Calculated properties

* VSe₂ [P6₃/mmc]: PBEsol+DMFT largest lasting moment of a d shell in the paramagnet 0.606 μB, largest instantaneous moment of a d shell 1.919 μB, mass enhancement of the quasiparticles 1.595
* 2H-SnS2 [P-3m1], Li substituting for Sn, 1 in 9: TPSSh (remark: doubtful: the moment doesn't fit the electron count, so bands are partly filled on this k-mesh) calculated widest gap near the Fermi level 1.260 eV, calculated gap between filled and empty levels 0.000 eV, net spin moment of the cell 0.750 μB, largest spin moment on one atom 0.041 μB; vs experiment: undoped SnS2 (P-3m1): band gap = 2.2 eV (298 K, direct)
* Tl₂ZrBr₆ [C2/m], substitutional Cd on the Tl site, site fraction 1/8: HSE06 (remark: doubtful: it includes the strain energy of another functional's geometry) substitution energy 1.62 eV
* Si₇C₅Ge₂ [Imm2], substitutional Sn on the Ge site, site fraction 1/4: r²SCAN+SOC density of states within about 0.4 eV of the Fermi level 0.135 states/eV per atom
* ScInGaAlN4 [Pm]: PBEsol mean distance from In to its 4 nearest neighbours 2.117 Å, mean distance from Ga to its 4 nearest neighbours 1.994 Å
* La2OS2 [Cmc21]: MVS (remark: doubtful) hole mass (harmonic mean over directions) 1.399 m_e
* Mo₃WAu₈ [Imm2]: r²SCAN volume 16.7 Å³/atom
* InGaTe₃ [Cmc2₁]: r²SCAN+D3(BJ) formation energy -0.37 eV/atom
* keithconnite (Pd₂₀Te₇), substitutional Fe on the Pd site (site 1 of 4), site fraction 1/20: PBEsol density of states within about 0.4 eV of the Fermi level 0.493 states/eV per atom, spin polarisation near the Fermi level -13.69 %, net spin moment of the cell 2.832 μB, largest spin moment on one atom 2.662 μB
* Hf₃Ta₂C₅ [C2/m], neutral Hf-on-Ta antisite, 30 atoms per supercell: r²SCAN density of states within about 0.4 eV of the Fermi level 0.225 states/eV per atom
* RbPbAs [P6₃mc], neutral Rb monovacancy, 24 atoms per supercell: HSE06 calculated widest gap near the Fermi level 0.654 eV, calculated gap between filled and empty levels 0.000 eV
* Mg₃NiO₄ [Pm-3m], substitutional Pd on the Ni site, site fraction 1/8: r²SCAN net spin moment of the cell 0.000 μB, largest spin moment on one atom 1.574 μB